{"formula": "Zr3CoNiRhAl3", "sg": "P-6", "xc": "r2SCAN", "11 component of the elastic stiffness tensor in Voigt notation [GPa]": 229, "12 component of the elastic stiffness tensor in Voigt notation [GPa]": 80.0, "13 component of the elastic stiffness tensor in Voigt notation [GPa]": 133, "33 component of the elastic stiffness tensor in Voigt notation [GPa]": 178, "44 component of the elastic stiffness tensor in Voigt notation [GPa]": 97.2}